| compound | theory | energy relative to the starting structure [eV] |
|---|---|---|
| SiC: 4H-SiC with 1 C and 2 N added, structure 9ebe34 | PBEsol | 0.32 |